According to r²SCAN+rVV10, trigonal Al6C9HgSb2Zr6 [P-3m1, no. 164] has a net magnetization of 0.00 μB per atom.

At the r²SCAN+rVV10 level, Cs4Mg3H10 [I4/mmm] shows a net magnetization of 0.00 μB per atom.

According to r2SCAN, rhombohedral BiNb2O6 [R3, no. 146] has a net magnetization of 0.00 μB per atom.

At the HSE06 level, TlZnScSe3 [P63mc] shows a net magnetization of 0.00 μB per atom.

According to r²SCAN+rVV10, Mg2Pt2W3MoS16 [Cmm2] has a net magnetization of 0.00 μB per atom.

At the r2SCAN level, Nb14CoB30 [P6/mmm] shows a net magnetization of 0.00 μB per atom.

According to r2SCAN, trigonal C8Hf2Lu6W [P-31m, no. 162] has a net magnetization of 0.05 μB per atom.

According to r2SCAN, triclinic O12TiYb4Zr3 [P-1, no. 2] (remark: the magnetic order is undecided) has a net magnetization of 0.00 μB per atom.

At the HSE06 level, Be5Si3P6Te2 [I-43m] shows a net magnetization of 0.00 μB per atom.

At the r2SCAN level, rhombohedral Mo11N16 [R-3m, no. 166] (remark: the magnetic order is undecided) shows a net magnetization of 0.00 μB per atom.

At the HSE06 level, rhombohedral BeClCsF4Mg [R3m, no. 160] shows a net magnetization of 0.00 μB per atom.

At the r2SCAN level, monoclinic C15Hf8Sc4Ta4 [P2/m, no. 10] shows a net magnetization of 0.00 μB per atom.

According to r²SCAN+rVV10, tetragonal LiS4TlZn2 [I-42m, no. 121] has a net magnetization of 0.00 μB per atom.

According to r2SCAN, NbB3O6 [Pm] has a net magnetization of 0.00 μB per atom.

At the r2SCAN level, orthorhombic GaIrSc [Pnma, no. 62] shows a net magnetization of 0.00 μB per atom.

According to r²SCAN+U+rVV10, monoclinic Cu13O7 [C2/m, no. 12] has a net magnetization of 0.00 μB per atom.